Computed values

Calculations on substitutional nitrogen on the oxygen site (N(O)) (site 4 of 4) in monoclinic Zn3MgO4 (Pm, no. 6) (25% N-doped) with PBE0 yield a calculated energy of the lowest unoccupied state relative to the highest occupied state of 0.000 eV.
With GGA-PBE, we obtain for monoclinic Ga2AlSc3N6 (C2/m, no. 12) a calculated band gap Eg of 0.34 eV.